Simulation summary

Formula & Symmetry & Case & Theory & Remark & γ$_{surf}$ [J/m2] \\
\hline
LiAlGe$_{6}$ ($\bar{3}$21) surface & P$\bar{1}$ & - & r2SCAN+rVV10 & - & 1.10 \\
PbBiFeTiO$_{6}$ (2$\bar{1}$$\bar{1}$3) surface & R3 & - & r2SCAN+U & - & 0.96 \\
Ag$_{2}$InGaTe$_{4}$ (110) surface & I$\bar{4}$ & - & r2SCAN+rVV10 & - & 0.62 \\
GaAlSi2As2 & P63mc & (11-20) surface & r2SCAN+rVV10 & - & 1.12 \\
Ta$_{3}$B$_{2}$ (100) surface & P4/mbm & - & r²SCAN & - & 3.55 \\
LiCa$_{2}$Pd$_{3}$ (01$\bar{1}$2) surface & R$\bar{3}$m & - & r²SCAN & - & 0.94 \\
SnSb$_{4}$As$_{3}$ (20$\bar{2}$5) surface & R3m & - & r²SCAN & - & 0.28 \\
Hf3CoIr2Bi3 & Imm2 & (031) surface, no spin & r²SCAN & may be polar & 1.62 \\
Hf31C16N16 & R3m & (10-11) surface & r²SCAN & - & 1.66 \\
NaHgAsS4 & I-4 & (001) surface & r2SCAN+rVV10 & - & 0.33 \\
Ta3Ge & Pnma & (210) surface & r²SCAN & - & 2.47 \\
Rb$_{6}$PdGe$_{4}$Cl$_{24}$ (11$\bar{6}$) surface & C2/m & - & r2SCAN+rVV10 & perhaps lowered by a distortion & 0.16 \\
W2ReC3 & P63/mmc & (10-11) surface & r²SCAN & - & 3.58 \\
KYCd$_{2}$Te$_{4}$ (01$\bar{1}$2) surface & P$\bar{3}$m1 & - & r2SCAN+rVV10 & - & 0.44 \\
LuHO & P21/c & (11-1) surface & r²SCAN & - & 0.91 \\
CrAlGe (111) surface & Fdd2 & - & r²SCAN & - & 1.23 \\
LiCr(SeO$_{3}$)$_{2}$ (0001) surface & P3 & - & r2SCAN+U & may be polar & 0.87 \\
Th$_{5}$SnO$_{12}$ (110) surface & Pca2$_{1}$ & - & r²SCAN & - & 1.92 \\
CsSrAsSe$_{4}$ (010) surface & P2$_{1}$2$_{1}$2$_{1}$ & - & r2SCAN+rVV10 & - & 0.30 \\
MgBe$_{13}$Te$_{14}$ (41$\bar{5}$0) surface & P3 & - & r²SCAN & - & 0.37 \\
Li$_{6}$Pd$_{5}$As (11$\bar{2}$0) surface & P$\bar{6}$2m & - & r²SCAN & - & 0.93 \\
ZnSnO$_{2}$ (100) surface & P2$_{1}$/c & - & r²SCAN & - & 0.06 \\
SnSb$_{2}$ (201) surface & P4/mmm & - & r2SCAN+rVV10 & - & 0.53 \\
TaTc (110) surface & Pm$\bar{3}$m & - & r²SCAN & - & 3.23 \\
V$_{3}$MoN$_{4}$ (10$\bar{1}$8) surface & P6$_{3}$/mmc & - & r²SCAN & - & 2.62 \\
Cs$_{4}$Rb$_{2}$Ti$_{2}$O$_{7}$ (011) surface & P2$_{1}$/c & - & r²SCAN & - & 0.36 \\
delafossite LaCuO$_{2}$ (01$\bar{1}$2) surface & R$\bar{3}$m & - & r2SCAN+U & - & 0.60 \\
HgTe$_{3}$ (411) surface & Im$\bar{3}$m & - & r2SCAN+rVV10 & - & 0.35 \\
Cu$_{2}$CoAlO$_{4}$ (10$\bar{1}$0) surface & P$\bar{3}$m1 & spin polarization neglected & r²SCAN & - & 1.26 \\
Li$_{2}$PdGa (100) surface & F$\bar{4}$3m & - & r²SCAN & - & 1.03 \\
Cs$_{2}$WO$_{3}$S (11$\bar{2}$0) surface & P$\bar{3}$ & - & r²SCAN & perhaps lowered by a distortion & 0.12 \\
K2MnV2O7 & P-421m & (001) surface & r2SCAN+rVV10 & - & 0.44 \\